Computed values

Q: What does PBEsol give for the (100) surface of MgZn2Te3 (I-4m2) (6.5 Å film)?
A: The E_vac − E_CBM is 3.71 eV.

Task: estimate the sX-LDA result for the (001) surface of SrPb2F6 (Immm) (12.4 Å film).
Answer: E_vac − E_CBM 2.07 eV

Task: estimate the HISS result for the (100) surface of TaMoO4 (I41md) (6.9 Å film).
Answer: E_vac − E_CBM 4.90 eV

Task: estimate the HSE12s result for the (110) surface of Cs2TlMnCl6 (Fm-3m) (7.5 Å film) (remark: doubtful: this k-mesh is coarse for a metal).
Answer: E_vac − E_CBM 5.60 eV